Formula; Symmetry; Method; Result
TaRuAs; Pnma; DFT-r2SCAN; "abs. cross section per particle volume (small sphere in water, 400–700 nm) 9.9 μm²/μm³; abs. cross section per particle volume (small sphere in water, 700–1350 nm) 3.0 μm²/μm³"
Sr6Ni5O15; R32; r2SCAN+U shifted to the HSE06 gap; "long-wavelength limit of the optical refractive index n_∞ 2.30; high-frequency dielectric constant ε_∞ 5.27; refractive index at 589 nm 2.50; Δn (long-wavelength limit) 0.191; Δn at 589 nm 0.258; E_onset (direct absorption, α = 1/μm) 2.42 eV"